DFT results

Compound; Method; Remark; Acceptor transition level relative to the VBM [eV]
crystal of GaN with magnesium doping of 10^17 per cm³, thermally annealed at 800 °C following 1350 °C growth at anion share 1 under hydrogen at 10^−2 bar; HSE (33% exact exchange); hydrogen from H2 or its compound with the anion, whichever gives it the lower chemical potential; 0.461
Li-doped Cu₂O (10^16 cm⁻³) grown at 1100 °C with an anion share of 1; VASP (PBEsol); -; 0.145